{"formula": "C5HfMo2Ta2", "sg": "C2/m", "case": "neutral V_Ta center, 30-atom supercell", "xc": "DFT-PBE", "density of states within about 0.4 eV of the Fermi energy [states/eV per atom]": 0.370}
{"formula": "(11-20)-oriented Al2As5Ga3 surface", "sg": "R3m", "case": "film 6.1 angstroms in thickness", "xc": "DFT-PBE", "E_vac − E_CBM [eV]": 4.80}
{"formula": "B2ClLaO4", "sg": "P-1", "case": "N_O center (site 3 of 4), 1-in-16 replacement", "xc": "DFT-PBEsol", "total spin moment ms of the cell [μ_B]": 0.999, "largest single-site spin moment (m_max) [μ_B]": 0.543}
{"formula": "GaInS3", "sg": "R3c", "case": "neutral V_Ga center, relative to the pure elements, supercell of 40 atoms", "xc": "r2SCAN+rVV10", "formation energy E_f [eV]": 5.00}
{"formula": "(11-20)-oriented delta1-MoN surface", "case": "film 5.7 angstroms in thickness", "xc": "DFT-PBEsol", "density of states within about 0.2 eV of the Fermi energy [states/eV per atom]": 0.481}
{"formula": "Y4In3Cu", "sg": "Im-3m", "xc": "DFT-PBEsol", "formation energy from the elements [eV per atom]": -0.43}
{"formula": "Li2TaNbO6", "sg": "R3", "case": "Mn substituting for Li (site 1 of 2), 1 in 8", "xc": "DFT-r2SCAN", "remark": "doubtful: the moment doesn't fit the electron count, so bands are partly filled on this k-mesh", "total spin moment ms of the cell [μ_B]": 4.742, "largest single-site spin moment (m_max) [μ_B]": 4.454}
{"formula": "Pt4SSe7", "sg": "Pm", "xc": "optB88-vdW", "density of states within about 0.4 eV of the Fermi energy [states/eV per atom]": 0.234}
{"formula": "BiSb3Se3Te3", "sg": "Cm", "case": "neutral Bi_Sb center (site 2 of 3), 30-atom supercell", "xc": "PBE+D3(BJ)", "calculated energy separation between the highest filled and lowest empty states [eV]": 0.045}
{"formula": "CNZr3", "sg": "R32", "case": "neutral O_i center, relative to the pure elements, supercell of 30 atoms", "xc": "DFT-PBE", "remark": "doubtful: it includes the strain energy of another functional's geometry", "formation energy E_f [eV]": -5.47}
{"formula": "ZnS", "sg": "R3m", "case": "(11-20) surface, 9.6 Å film", "lab value": "ZnS (phase not stated): ionisation energy 7.5 eV", "xc": "PBEsol+D3(BJ)", "E_vac − E_VBM [eV]": 6.03}
{"formula": "(11-20)-oriented As2Ga5PSb2 surface", "sg": "R3m", "case": "film 6.2 angstroms in thickness", "xc": "DFT-r2SCAN", "specific surface energy [J m⁻²]": 0.63}
{"formula": "CoCuFe4O8", "sg": "F-43m", "lab value": "Cu0.5Co0.5Fe2O4 (alloy, spinel, Fd-3m): saturation moment per atom 0.34207 μB (powder, 298 K, room-temperature value, SQUID magnetometry)", "xc": "DFT-PBEsol", "total magnetic moment per atom [μB per atom]": 0.57}
{"formula": "CSSiZn", "sg": "R3m", "case": "isolated sheet, layer count 3", "xc": "r2SCAN+D3(BJ)", "remark": "doubtful", "work function [eV]": 3.74}
{"formula": "Cd2SSe", "sg": "R-3m", "xc": "DFT-PBEsol", "length of lattice vector a [Å]": 3.902, "c-axis lattice parameter [Å]": 19.16}
{"formula": "alpha-Sn", "sg": "Fd-3m", "case": "(311) surface, 10.0 Å film, hydrogen-capped", "xc": "DFT-PBE", "slab thickness between the outermost non-H nuclei [Å]": 9.514, "smallest separation between two non-hydrogen atoms [Å]": 2.850}
{"formula": "Ge7Si6Sn", "sg": "Cm", "case": "neutral Li_i center, relative to the pure elements, supercell of 42 atoms", "xc": "DFT-r2SCAN", "remark": "doubtful: it includes the strain energy of another functional's geometry", "formation energy E_f [eV]": 0.21}
{"formula": "CuGaSSe", "sg": "Cc", "case": "Br_S center, +0.75% biaxial strain in the (001) plane ({001} in the parent tetragonal cell), 1/8 doping", "xc": "PET-OMat-S (machine-learned potential)", "energy of substitution [eV]": 0.93}
{"formula": "Pb4Se5Sn", "sg": "I4/mmm", "xc": "PET-OMat-S (machine-learned potential)", "minimum optical phonon frequency ω_min at the Γ point (imaginary modes negative) [1/cm]": -52.23}
{"formula": "GeP", "sg": "C2/m", "case": "isolated sheet, 1L", "xc": "PBE+D3(BJ)", "E_vac − E_CBM [eV]": 3.96}
{"formula": "Sc6FeSb2", "sg": "P-62m", "case": "Pb substituting for Sb, 1 in 6", "xc": "DFT-PBEsol", "density of states within about 0.4 eV of the Fermi energy [states/eV per atom]": 0.988}
{"formula": "Mg2SSe", "sg": "P3m1", "case": "P_Se center, 1-in-9 replacement", "xc": "DFT-PBE", "total spin moment ms of the cell [μ_B]": 1, "largest single-site spin moment (m_max) [μ_B]": 0.263}
{"formula": "(1 0 0)-oriented CoNi2Si6 surface", "sg": "Immm", "case": "film 3.8 angstroms in thickness", "xc": "DFT-r2SCAN", "remark": "doubtful", "density of states within about 0.2 eV of the Fermi energy [states/eV per atom]": 0.280}
{"formula": "HfMoN2", "sg": "P-6m2", "case": "neutral Hf vacancy, 32-atom cell, from the pure elements", "xc": "DFT-PBE", "formation energy E_f [eV]": 2.93}